Compound, Symmetry, experiment, Theory, Remark, Energy of formation [eV per atom]
PdCaF5, C2/c, -, PBEsol, -, -2.4
ordered ZnSnP1.5As0.5, C2, -, optB88-vdW, doubtful: it includes the strain energy of another functional's geometry, -0.2
GaNi3CuZr, R3m, -, PET-OMat-S (machine-learned potential), -, -0.4
Ba4O3F, Pm-3m, -, LDA, -, -2.8
RuBaAs, P4/nmm, -, MACE-MPA-0 (machine-learned potential), -, -0.7
TaVTiS6, P3m1, -, rVV10, -, -1.2
W3NbCN3, Amm2, -, MACE-MPA-0 (machine-learned potential), -, -0.4
ZnAu3Y4, P4/mmm, -, PBEsol, -, -0.7
Rh2Ti, P6_3/mmc, -, r2SCAN, -, -0.7
In4LaCa, Imm2, -, PET-MAD-S 1.6 (machine-learned potential), -, -0.6
CaRb2Cl4, I4/mmm, -, PET-MAD-S 1.6 (machine-learned potential), -, -2.5
SnFeMnNb, F-43m, -, PET-OMat-S (machine-learned potential), -, -0.1
Na2HgSiS4, I-42m, -, PBEsol, -, -0.8
TlGaF6, R-3, -, LDA, -, -2.4
AlPd2Pt, I4/mcm, -, HSE06, -, -0.8
Cd4PbTe4Se, Imm2, -, SCAN, doubtful: it includes the strain energy of another functional's geometry, -0.4
PtRuHfSc, F-43m, -, SOGGA, -, -0.8
SbAlB2P4, Pm, -, PET-OMat-S (machine-learned potential), -, 0.1
hafnium monosulfide (HfS), P6_3mc, -, MS1, -, -1.0
In3CuRh2, Cmmm, -, PET-OMat-S (machine-learned potential), -, -0.2
Zn2SnSiBiAs3, P1, -, PBEsol, -, 0.0
RhZr3, Pm-3n, -, TM, -, -0.3
ZnPtSr2, R3m, -, MS1, -, -0.6
ordered SnZnSe1.5Te0.5, C2, -, HSE06, doubtful: it relaxed to a cell whose proportions differ from the given one's by over 8%, -0.5
sodium bisulfide (NaHS), P2_1/m, NaHS (R-3m): formation enthalpy = -56.76 kcal/mol, PBEsol, -, -0.7
AlMg4, Immm, -, optPBE-vdW, -, 0.0
indium(II) selenide (InSe), I4/mcm, "InSe (phase not stated): formation enthalpy = -118 kJ/mol (powder, 298.15 K, uncertainty 13 kJ/mol, auxiliary data not documented, oxygen combustion calorimetry)", HSE06, -, -0.5
dinickel phosphide (Ni2P), Fm-3m, Ni2P (P-62m): formation enthalpy = -44 kcal/mol (298 K), RPA@r2SCAN, -, -0.4
WZnBa2S6, Fm-3m, -, SCAN, doubtful: it includes the strain energy of another functional's geometry, -1.2
CuNiCa2, Amm2, -, r2SCAN, -, -0.1
B2PSb, Pmc2_1, -, PET-OMat-S (machine-learned potential), -, 0.1
Mg6PdIn2, P-62m, -, MACE-MPA-0 (machine-learned potential), -, -0.3